Simulation summary

polar Pca2₁ Hf$_{0.5}$Zr$_{0.5}$O$_{2}$ containing Y on 6.25% of cation sites together with compensating O-site vacancies on 1.56% of O sites ((111) thin film, -3% epitaxial strain, one Hf$_{15}$Zr$_{15}$Y$_{2}$O$_{63}$ SQS supercell, lowest unconstrained path found for ferroelectric switching of 32 f.u.) was studied in HSE06 on r2SCAN+rVV10 geometries (remark: the saddle is unconfirmed), where its calculated E$_{g}$ (at the transition state) equals 5.5 eV.
A F–Si defect pair (F$_\text{O}$–Si$_\text{Hf}$) in ordered Hf$_{0.5}$Zr$_{0.5}$O$_{2}$ (space group Pc) (polar orthorhombic phase, Hf and Zr in alternate (001) planes, charge +1, on the O site with 2 Hf at 2.04 to 2.13 Å and 1 Zr at 2.17 Å, atom: F with 1 Hf at 2.07 Å, 1 Zr at 2.19 Å and 1 O at 2.63 Å, part of the defect) was studied in DFT-r2SCAN, where its ground-state partial charge on fluorine from Bader analysis equals -0.78 e.
Within PBE0-D3(BJ) on r2SCAN+rVV10 geometries, one HCl molecule in FSG (SiOF) with 7 at.% F (modeled as Si$_{36}$F$_{8}$O$_{68}$) (in the ring of 8 Si and 8 O forming one cell's limiting constriction, whose centre lies 2.35 Å from the nearest atom of the undistorted network, shortest contact 1.61 Å for H···O) (remark: not checked against measurements; the glass is a bond-switching model) is found to have an E$_{a}$ for permeation (highest transition state on the easiest route through the glass vs. the free gas) of 0.49 eV and an energy barrier for diffusion along the easiest path through the glass (highest point minus lowest-energy site) of 0.92 eV.
the reaction in which water breaks the Si-Cl bond of aqueous Si(OH)$_{3}$-Cl (associative route in pure H₂O, 3 explicit waters in addition to the reactants) was studied in PBE0-D3(BJ)/SMD//B3LYP-D4 (remark: this method missed its lab check), where its activation free energy at 25 °C (largest rise from the reactants or any earlier minimum) equals 43.1 kJ/mol and its log10 of the reaction rate per bond in 1/s from the Eyring equation for pure water at 25 °C equals 5.2.
Within PBEsol on r2SCAN geometries, an extra gallium atom in phosphosilicate glass with a 1:8 P-to-Si ratio (charge q = +3, E$_{F}$ − E$_{VBM}$ = E$_{g}$/2, mean of the per-cell minimum-energy sites) (remark: not checked against measurements; the glass is a bond-switching model) is found to have a dissolution energy relative to bulk Ga of 5.07 eV and an E$_{sol}$ (ref. free Ga atom) of 2.00 eV.
Within r2SCAN+rVV10, monoclinic P21/c Hf$_{0.5}$Zr$_{0.5}$O$_{2}$ doped with 6.25% Ge on the cation sites (Hf$_{15}$Zr$_{15}$Ge$_{2}$O$_{64}$ SQS supercell, one configuration, matched to the polar phase's (111) plane at +1% biaxial strain, own lowest-energy orientation) (remark: the monoclinic phase is strongly distorted) is found to have a crystal volume per cation-sublattice site of 35.25 Å³ and an in-plane film stress, averaged over the two in-plane directions (tensile > 0) of 5.6 GPa.
Within transition-state theory on r2SCAN+rVV10 (no better than guessing on published processes), the initial uptake of tricarbonyl(trimethylenemethane)ruthenium after the inhibitor butyl(dimethylamino)dimethylsilane (100 Pa; a full layer wherever it stays) on bare TiN(100) vs. a-SiO$_{2}$, σ(OH) = 4.1 nm⁻² (precursor pressure of 10 Pa) (remark: this method missed its lab check on sticking probabilities; first steps on ideal surfaces, not a film's selectivity; one patch of a glass that a learned potential made; the limits are for a further step that takes 1 s or no time; the reference surface relaxed to a lower form; the slab has a lower form; this approach missed its lab check on selectivity; uptake on SiO2 is rough) is found to have a log₁₀ of uptake rate on TiN(100) over SiO$_{2}$ (lower limit, 150 °C) of 18.5, a log₁₀ of uptake rate on TiN(100) over SiO$_{2}$ (lower limit, 250 °C) of 12.8, a log₁₀ of uptake rate on TiN(100) over SiO$_{2}$ (lower limit, 350 °C) of 8.9, an upper end of the estimated range of log10 of the TiN(100)-to-SiO$_{2}$ uptake rate ratio at 150 °C of 21.3, an upper end of the estimated range of log10 of the TiN(100)-to-SiO$_{2}$ uptake rate ratio at 250 °C of 21.0 and an upper end of the estimated range of log10 of the TiN(100)-to-SiO$_{2}$ uptake rate ratio at 350 °C of 20.5.
Within DFT-r2SCAN, an O atom (bonded to 3 In and 1 Zn; 3.53 Å from the defect) at interstitial H (charge -1; as H on metal; nearest metals In at 1.9 Å, In at 2.2 Å, In at 2.6 Å, In at 3.2 Å and In at 3.3 Å) in amorphous In-Ga-Zn-O (In:Ga:Zn = 10:1:1) (remark: such values missed their lab check; a learned potential made the glass; usually not the lowest form at this charge) is found to have a nuclear quadrupole coupling constant C_Q of ¹⁷O of -2.82 MHz and a quadrupolar asymmetry of 0.57.
Within RPBE//rev-vdW-DF2, the elementary step CH$_{3}$N(CH$_{3}$)CH$_{2}$CHN(CH$_{3}$)CH$_{3}$* + * → CH$_{3}$N(CH$_{3}$)CH$_{2}$CH* + N(CH$_{3}$)$_{2}$* on Si-terminated CoSi$_{2}$(111) (remark: not checked against measurements) is found to have a ΔE$_{rxn}$ (species adsorbed separately) of -1.07 eV.
Within rev-vdW-DF2, the reaction Al(C2H5)3Cl* → Al(C2H5)3* + Cl* on Al-terminated γ-TiAl(110) (remark: this method missed its lab check; only an estimate, as no saddle converged) is found to have a reaction barrier measured from the adsorbed reactant of 0.51 eV.
Within DFT-PBEsol, the band of the torsion of OH bonded to Hf (mixed with the motion of the slab's own bonds; one mode per cell) at the reacting site before the step O-H* + Hf(OMe)4 → O-Hf(OMe)3* + MeOH on hydroxylated m-HfO$_{2}$(-111) with 2.3 terminal and 2.3 bridging OH groups per nm² (1.3 nm² surface cell) (remark: not checked against measurements; less sure, as it couples to atoms that were held) is found to have an IR intensity per cell with the field normal to the surface of 29 km/mol.
the CHC + O → C2 + OH reaction with all species adsorbed on Ir(211) was studied in r2SCAN+rVV10//rev-vdW-DF2 (remark: not checked against measurements), where its ΔE$_{rxn}$ (species adsorbed separately) equals 0.41 eV.
Within rev-vdW-DF2, NO on Rh(211) (remark: this method missed its lab check) is found to have a surface binding energy of the adsorbate, E$_{b}$ (negative if bound) of -2.89 eV and a ΔE$_{f}$ (vs. NH$_{3}$(g), H$_{2}$O(g), H$_{2}$(g)) of 1.32 eV.
Within LDA on r2SCAN+rVV10 geometries, a ferroelectric Pca2_1 Hf$_{0.5}$Zr$_{0.5}$O$_{2}$(001) film sandwiched between Ti-terminated TiN(111) electrodes under short-circuit conditions (8 cation planes thick, ordered alloy, rock-salt TiN strained to fit the film, abrupt single-domain model, polarization counted from cubic fluorite, with Ti in place of all the outermost cations at its top interface, polarized toward the top interface) (remark: not checked against measurements; sensitive to spin; the film became distorted at an interface) is found to have an E$_{⊥}$ in the film (normal to the film plane, negative if opposing P) of -0.9 MV/cm.
The reaction O-H* + HfCp(NMe2)3 → O-Hf(C5H5)(NMe2)2* + HNMe2 (HfCp(NMe2)3 = (cyclopentadienyl)tris(dimethylamido)hafnium) at a full inhibitor layer of 2,2,6,6-tetramethyl-3,5-heptanedione (enol) (bound by Hthd + OH* → C11H19O2* + H2O; 1.4 per nm²), less one molecule per cell, on amorphous SiO$_{2}$ surface bearing 4.1 OH groups per nm² (surface cell area 1.45 nm²) was studied in optB88-vdW//r2SCAN+rVV10 (remark: not checked against measurements; from a constrained structure, not a true saddle; one patch of a glass that a learned potential made; the slab has a lower form), where its ΔE$_{TS}$ (vs. separated reactants) equals -1.34 eV and its TS energy on the inhibited surface relative to that on the uninhibited surface, each at its best site equals 0.56 eV.
eta-AuSn$_{4}$ (space group Ccce) (crystal structure from r2SCAN, cell edges c, a, b in order of increasing length) was studied in PBEsol + Boltzmann transport with a constant relaxation time (remark: the same calculation in r2SCAN missed its lab check on Hall coefficients for a constant mean free path), where its low-field Hall coefficient R$_{0}$ for H ∥ a at T = 295 K equals 1.69 ×10⁻¹⁰ m³/C, its ordinary low-field Hall coefficient R$_{H}$ for B ∥ b at 295 K (negative for electrons) equals 0.279 ×10⁻¹⁰ m³/C, its normal Hall coefficient at 295 K in a weak magnetic field parallel to c (negative for n-type conduction) equals -0.469 ×10⁻¹⁰ m³/C and its 295 K ordinary Hall coeff. (low field, avg. over directions, − for electrons, + for holes) equals 0.498 ×10⁻¹⁰ m³/C.
Within RPBE, the fcc Ir(111) / 4 atomic planes of fcc Al(111) / fcc Ir(111) junction (listed from the bottom up, strained by up to 2.5%, close-packed rows parallel, the two leads twinned) (remark: the same calculation in r2SCAN missed its lab check; an idealized interface; a layer is distorted or partly rebuilt) is found to have a work of adhesion W$_{ad}$ at the Al/upper Ir interface of 4.32 J m-2.
the Al/Ru-terminated (110) face of RuAl with one nitrogen atom substituted at a top-layer aluminum site (relaxed N position: off-site) was studied in RPBE on rescaled rev-vdW-DF2 geometries (remark: the same calculation in rev-vdW-DF2 missed its lab check on pure metals; metastable, as the impurity lies lower away from the site), where its substitution energy of N for Al (N referenced to gas-phase NH$_{3}$ minus 3/2 H$_{2}$, Al to solid Al) equals 3.45 eV and its segregation energy ΔE$_{seg}$ referenced to a like site 4.2 Å beneath the surface (negative values favour this site) equals -1.39 eV.
the clean Mo(110) surface after uptake of 14.3 S atoms/nm² (0.84 nm² supercell) was studied in r2SCAN+rVV10 (remark: a rebuilt layer, which a real surface needn't reach; this method missed its lab check on level shifts), where its surface work function equals 5.49 eV and its work function change relative to the unmodified surface equals 0.83 eV.
The reaction NH2(surface) + 1/2 F2(g) → F(surface) + 1/2 N2(g) + H2(g) on β-Si3N4(0001) with 6.0 NH2 and 6.0 NH per nm², after replacing 0.7 NH2 per nm² by F (1.50 nm² cell) was studied in RPBE//r2SCAN+rVV10 (remark: not checked against measurements), where its avg. reaction energy, zero to current coverage equals -3.04 eV.
gaseous SnH2(C2H4) (name: (ethylene)dihydridotin) was studied in CCSD(T)//ωB97X-D3(BJ) (remark: not checked against measurements), where its vertical ionisation energy (VIE) equals 8.22 eV, its IE_ad equals 7.78 eV, its AEA (anion consists of loosely bound fragments) equals 0.80 eV and its anion VDE (anion is a weakly bound complex of fragments) equals 1.26 eV.
Within transition-state theory on r2SCAN+rVV10, tricarbonyl(trimethylenemethane)ruthenium adsorbed on a full inhibitor layer of trichloro(propyl)silane (bound by Si(nPr)Cl3 → SiC3H7Cl* + 2 Cl*; 1.3 per nm²), less one molecule per cell, on Ru(0001) (clean surface) (at a gas pressure of 10 Pa, in a 1.57 nm² simulation cell) (remark: not checked against measurements; with estimated vibrations) is found to have a log10 of the equilibrium fractional coverage by the intact molecule at 250 °C, ignoring reactions of 0.0.
zinc on the hafnium site near the interface of a-HfO$_{2}$ on a-InGaZn$_{4}$O$_{7}$ (4.7 Å into the amorphous HfO2 from interface 1, at a site bonded to 7 O, Fermi level at the VBM of amorphous InGaZn4O7, against hcp Zn and hcp Hf) was studied in DFT-HSE06 (remark: one site in one model; a hybrid's energy for a metal is a doubtful reference; not checked against measurements), where its formation energy of the 0 charge state equals 8.56 eV.
An In atom (neighbours O at 2.11, 2.18, 2.19, 2.19, 2.28 and 2.52 Å; nearest metal Zn at 3.03 Å; 4.16 Å from the defect) at interstitial H (charge 0; as H on metal; nearest metals Zn at 1.7 Å, In at 2.2 Å, Zn at 2.6 Å, Ga at 3.0 Å and Ga at 3.2 Å) in amorphous In-Ga-Zn oxide (In:Ga:Zn = 5:1:3) was studied in LAK on r2SCAN geometries (remark: a learned potential made the glass; the structure isn't a minimum in HSE06; the isotropic part lacks core polarization; this form is never the stable one in HSE06), where its ¹¹⁵In isotropic hyperfine coupling constant equals -37.3 MHz, its ¹¹⁵In hyperfine interaction along the principal axis of weakest coupling equals -33.9 MHz, its middle eigenvalue of the In-115 hyperfine matrix (ordered by magnitude) equals -38.8 MHz and its largest-magnitude eigenvalue of the In-115 hyperfine matrix equals -39.1 MHz.